Simulation summary

When Sc4CoCu2Al (R-3m) is calculated with DFT (r2SCAN), the EFG V_zz (Co) is 1.79 ×10²¹ V/m², the η_Q(Co) is 0.00, the magnitude of the Co quadrupole coupling constant is 18.2 MHz, the highest nuclear quadrupole resonance frequency of cobalt is 3.89 MHz, the EFG V_zz (Cu) is -0.59 ×10²¹ V/m² and the η_Q(Cu) is 0.00. We ran DFT (r2SCAN) on the 193Ir Mössbauer resonance in Ce5Ir4 (Pnma) and found that its average Mössbauer isomer shift (IS) referenced to iridium metal is 2.74 mm/s. We ran r²SCAN+U on La2MnRhO6 (C2/m) and found that its effective mass of holes normal to the (100) plane is 0.77 m_e, its hole effective mass along the c axis is 4.2 m_e and its effective hole mass parallel to b is 6.4 m_e. We ran r²SCAN+rVV10 on Cs2Zr(BO3)2 (R-3m) and found that its ratio of bulk to shear moduli (K/G) is 1.56, its longitudinal sound velocity v_L is 4.86 km s⁻¹, its v_t is 2.86 km s⁻¹, its Debye sound velocity v_D is 3.16 km s⁻¹, its θ_Debye is 379 K and its minimum lattice contribution to the thermal conductivity is 0.95 W/m·K. When Y2B3C2 (Cmmm) is calculated with DFT (r2SCAN), the EFG V_zz (Y) is 7.45 ×10²¹ V/m², the η_Q(Y) is 0.33, the EFG V_zz (C) is -0.83 ×10²¹ V/m² and the η_Q(C) is 0.94. When TaNbAl2 (P4/mmm) is calculated with DFT (r2SCAN), the reflectivity for light of wavelength 450 nm is 47 %, the reflectivity for light of wavelength 550 nm is 58 %, the reflectivity for light of wavelength 633 nm is 60 % and the reflectivity for light of wavelength 650 nm is 61 %. When KCaMnCl6 (C2/c) is calculated with r²SCAN+U+rVV10, the number of electrons in occupied 3p states per K atom is 6.0, the K 3p-band center vs. VBM (occupied states) is -11.67 eV, the number of electrons in occupied 3d states per Mn atom is 5.0, the Mn 3d-band center vs. VBM (occupied states) is -3.80 eV, the number of electrons in occupied 3p states per Cl atom is 5.6 and the Cl 3p-band center vs. VBM (occupied states) is -1.90 eV. When hollandite-type MnO2 is calculated with r²SCAN+U, the energy above the convex hull is 8 meV/atom and the theoretical density is 4.27 g/cm^3. Experimentally, it has a density of 4.21 g/cm³ (α). We ran DFT (r2SCAN) on ThPtH (P2_1/m) and found that its ε_2^inter(0.5 eV) is 35, its ε_2^inter(0.75 eV) is 18, its ε_2^inter(1 eV) is 12, its ε_2^inter(1.25 eV) is 12, its ε_2^inter(1.5 eV) is 14 and its ε_2^inter(2 eV) is 14. When Mg4RuIrSn2 (P-6m2) is calculated with DFT (r2SCAN), the maximum ρλ over the transport axes is 17.8 ×10⁻¹⁶ Ω m². We ran r²SCAN+U+rVV10 on K2VBr4 (Cmmm) and found that its energy above the convex hull is 57 meV/atom and its theoretical density is 2.98 g/cm^3. We ran DFT (r2SCAN) on Y3TiPd12 (P4/mmm) and found that its spectral position of the reflectivity minimum is 580 nm and its reflectance at the dip is 49 %. We ran r²SCAN+rVV10 shifted to the HSE06 gap on Ba2Sr4N3I3 (P-3m1) and found that its long-wavelength index of refraction is 2.25, its clamped-ion dielectric permittivity ε(∞) is 5.05, its optical constant n at 589 nm is 2.40, its optical birefringence (λ → ∞) is 0.049, its birefringence (λ = 589 nm) is 0.063 and its absorption threshold for vertical transitions at α = 1 μm⁻¹ is 2.74 eV. When Na4CaU3N8 (R-3m) is calculated with DFT (r2SCAN), the closest U–N contact distance is 2.16 angstrom, the closest Ca–N contact distance is 2.44 angstrom and the closest Na–N contact distance is 2.52 angstrom. When Zr6PdZn (I4/mmm) is calculated with DFT (r2SCAN), the L* is 83, the a* is -1, the b* value is 9 and the C* value in CIELAB color space is 9. When La6Zn5Sn (Cmmm) is calculated with DFT (r2SCAN), the EFG V_zz (Sn) is -2.26 ×10²¹ V/m² and the η_Q(Sn) is 0.50.